formula; symmetry; theory; remark; median-to-maximum ratio of the plasma frequencies along the three principal axes
RaAc2Te3S3; P21/m; r2SCAN+rVV10; -; 0.96
KCu2S2; I4/mmm; r2SCAN+rVV10; -; 1
Na2Zn3SnAs4; Cm; r²SCAN; only rough, in a semimetal; 0.72